{"formula": "monoclinic AlAuTe", "sg": "#12", "case": "calculated at 300 K", "xc": "r2SCAN+rVV10", "frequency at 50% cumulative lattice thermal conductivity [1/cm]": 31, "frequency at 90% cumulative lattice thermal conductivity [1/cm]": 72}